DFT results

crystal & space group & method & remark & ΔH_mix relative to MgCdZn2Te4 (I-42m) and MgCdZn2Se4 (I-42m) [meV per atom] \\
\hline
CdMgSe2Te2Zn2 & C2, No. 5 & HSE06 & doubtful: it includes the strain energy of another functional's geometry & 11.27 \\